Calculated properties

I6 Sb1 Y1 (C2); r2SCAN+rVV10 shifted to the HSE06 gap; RI (λ = 589 nm, ⊥ ab plane): 2.57; refractive index n along [010] at λ = 589 nm: 2.67; refractive index n_a at 589 nm: 2.67
Pu1 Rb2 S4 Sc1 (P2/m); r2SCAN+rVV10 shifted to the HSE06 gap; 589 nm index of refraction with vibration direction nearly normal to (001): 2.19; refractive index n along [010] at λ = 589 nm: 2.48; real part of the refractive index at 589 nm with the electric field 3° off the a axis: 2.51
Cs1 Na2 Np1 O5 (Immm); r2SCAN shifted to the HSE06 gap; refractive index n_a at 589 nm: 1.94; refractive index n along [010] at λ = 589 nm: 1.97; c-axis refractive index at 589 nm: 1.97
Pb4SeBr6 (Imm2); r2SCAN+rVV10 shifted to the HSE06 gap; refractive index n_a at 589 nm: 2.72; refractive index n along [010] at λ = 589 nm: 2.65; c-axis refractive index at 589 nm: 2.69
Cs3 O8 Rb1 Ru2 (P-3m1); r2SCAN shifted to the HSE06 gap; RI at 589 nm (polarization ⊥ c): 1.88; c-axis refractive index at 589 nm: 1.94
Ba4 Mo1 O12 Sn3 (I4/mmm); r2SCAN+U shifted to the HSE06 gap; RI at 589 nm (polarization ⊥ c): 2.17; c-axis refractive index at 589 nm: 2.12
Ba4 Fe1 O12 Re2 (C2/m); r2SCAN+U shifted to the HSE06 gap; refractive index n along [010] at λ = 589 nm: 1.90; refractive index (589 nm, 13° from c): 2.05; real part of the refractive index at 589 nm with the electric field 33° off the a axis: 2.49
Cd2 K1 Sb3 Sr2 (Pnma); r2SCAN+rVV10 shifted to the HSE06 gap; refractive index n_a at 589 nm: 3.89; refractive index n along [010] at λ = 589 nm: 3.94; c-axis refractive index at 589 nm: 3.99